First-principles data

Q: What does HSE06 give for tetragonal ordered Hg0.2Zn0.8Te (I-4, tetragonal)?
A: The theoretical band gap is 1.70 eV.